We ran r2SCAN meta-GGA on Ca50La50 glass (remark: a learned potential made the glass) and found that its mass density (ρ) is 3.710 g/cm3, its average atomic coordination is 12.3, its average distance between bonded atoms is 3.854 Å and its E_form is 0.108 eV atom⁻¹.

When B45N35H20 glass (at.%, ρ = 2.505 g/cm³) is calculated with r2SCAN with HSE06's shift (remark: a learned potential made the glass; this method failed a lab check: refractive index), the refractive index at 633 nm is 2.357.

When 90.1TiO2·9.9Bi2O3 glass is calculated with r2SCAN with HSE06's shift (remark: a learned potential made the glass), the calculated E_Tauc is 3.83 eV and the refractive index at 633 nm is 2.433.

When Si0.595Al0.405O1.263N0.356 glass is calculated with HSE06 hybrid DFT (remark: a learned potential made the glass), the calculated E_g including tail states is 4.76 eV.

We ran r2SCAN with HSE06's shift on 75SiO2·25Y2O3 glass (remark: a learned potential made the glass) and found that its calculated E_Tauc is 6.39 eV and its refractive index at 633 nm is 1.704.

We ran r2SCAN meta-GGA on Fe55Co32Zr13 glass (remark: a learned potential made the glass) and found that its mass density (ρ) is 7.829 g/cm3, its average atomic coordination is 12.6, its average distance between bonded atoms is 2.646 Å and its E_form is 0.00894 eV atom⁻¹.

We ran r2SCAN with HSE06's shift on Ge50Te20S30 glass (remark: a learned potential made the glass; this method failed a lab check: Tauc gap, between like materials) and found that its calculated E_Tauc is 0.513 eV.

When amorphous Si63Ca14Zn12B11 oxide is calculated with r2SCAN with HSE06's shift (remark: a learned potential made the glass), the calculated E_Tauc is 5.95 eV and the refractive index at 633 nm is 1.548.

When As5Se95 glass is calculated with r2SCAN with HSE06's shift (remark: a learned potential made the glass; this method failed a lab check: Tauc gap, between like materials), the calculated E_Tauc is 1.59 eV.

When Si0.44B0.36Y0.2O1.251N0.313 glass is calculated with r2SCAN meta-GGA (remark: a learned potential made the glass), the ε_s is 6.99.

We ran r2SCAN+rVV10 on amorphous C at 3.079 g/cm³ (remark: a learned potential made the glass) and found that its E-modulus is 716 GPa, its average atomic coordination is 3.69, its average distance between bonded atoms is 1.522 Å, its E_form is 0.618 eV atom⁻¹ and its pressure is 5.3 GPa.

We ran r2SCAN+D3 on Ge24As18S58 glass (remark: a learned potential made the glass) and found that its E_form is -0.193 eV atom⁻¹.